DFT results

Crystal & Space group & measured & Functional & Energy of formation [eV per atom] \\
\hline
Ag1 Bi1 Li2 & No. 216 & - & r2SCAN & -0.4 \\
PbLuS2 & R-3m & - & r2SCAN & -1.5 \\
Cu1 K1 O6 Ru2 & No. 12 & - & r2SCAN+rVV10 & -1.2 \\
Mg3 Mn1 Ni3 O8 & No. 166 & - & r2SCAN+U & -2.1 \\
C2 Ca1 & No. 12 & C2 Ca1 (C11, I4/mmm): formation enthalpy -59.8 kJ/mol (298 K) & r2SCAN & -0.1 \\
YbZrF6 & Fm-3m & - & r2SCAN & -4.0 \\
Cs1 Hf1 O4 Y1 & No. 2 & - & r2SCAN & -3.3 \\
Br1 F4 Na1 & No. 140 & - & r2SCAN+rVV10 & -1.7 \\
Cu3 Ga2 Mn3 & No. 187 & - & r2SCAN & -0.1 \\
Cr1 Fe1 N4 Sc2 & No. 69 & - & HSE06+D3 & -1.4 \\
Co3 F14 Rb3 & No. 12 & - & r2SCAN+U & -2.3 \\
Cl2 Si4 Th3 & No. 164 & - & r2SCAN+rVV10 & -1.2 \\
D019 V$_3$Sn & - & V3Sn (cubic, Pm-3n): formation enthalpy -66.9 kJ/mol, or -0.173 eV/atom (298 K) & PBE & 0.0 \\
Al1 Cs3 Eu1 Te4 & No. 5 & - & PBE & -1.0 \\
Co1 Fe1 H2 O4 & No. 6 & - & r2SCAN & -1.3 \\
Bi1 Cl1 Se1 & No. 62 & - & r2SCAN+rVV10 & -0.8 \\
CaCrSiO4 & F222 & - & r2SCAN+rVV10 & -2.8 \\
N2 S1 Ti2 & No. 194 & - & r2SCAN & -1.6 \\
Ca3La2Os & P4/mmm & - & r2SCAN & 0.0 \\
Al8 Eu1 Fe4 & No. 139 & - & r2SCAN & -0.3 \\
As3 Nd2 Sb2 Zn4 & No. 166 & - & r2SCAN & -0.7 \\
1T-LiTiS$_2$ & - & - & PBE & -1.4 \\
As2 Co2 Na1 & No. 139 & - & r2SCAN & -0.3 \\
B4 Ta1 Ti1 & No. 166 & - & r2SCAN & -0.9 \\